Crystal, Space group, System, Theory, Result
Bi5Cu4S10, C2/m, "wavelength: 555, thickness: 200", PBEsol, color coordinate b* -4; chroma C* 4; solar absorptance α_s (flat surface) 58 %; luminous transmittance in daylight (200 nm film) 0.00 %; bandwidth of hyperbolic dispersion 0.08 eV; absolute reflectance anisotropy between polarizations at 555 nm 2 points
La₂Te, "Pnma, No. 62", "wavelength: 633, thickness: 10", PBEsol, color coordinate b* 21.8; chroma C* 24; solar absorptance α_s (flat surface) 43 %; luminous transmittance in daylight (10 nm film) 52 %; bandwidth of hyperbolic dispersion 0.00 eV; absolute reflectance anisotropy between polarizations at 633 nm 4 points
Sn₅SbTe₄, "I4/m, No. 87", "wavelength: 633, thickness: 10", r²SCAN+rVV10, color coordinate b* -1; chroma C* 5; solar absorptance α_s (flat surface) 30 %; luminous transmittance in daylight (10 nm film) 13 %; bandwidth of hyperbolic dispersion 0.00 eV; absolute reflectance anisotropy between polarizations at 633 nm 2 points
A15 Nb3Ga, Pm-3n, "wavelength: 520, thickness: 10", r2SCAN, color coordinate b* 5; chroma C* 5; solar absorptance α_s (flat surface) 37 %; luminous transmittance in daylight (10 nm film) 18 %; bandwidth of hyperbolic dispersion 0.00 eV; absolute reflectance anisotropy between polarizations at 520 nm 0 points